Simulation summary

DFT (r2SCAN) predicts that a (111) slab of L12 AlTi3 (outermost layer AlTi3, subsurface AlTi3) has a surface energy σ of 2.01 J m-2. r²SCAN with HSE06 band edges predicts that the Vac_{Sc} defect in ScBiO3 [R3c, No. 161] (growth conditions most conducive to defect formation) has a midgap formation energy of 1.00 eV.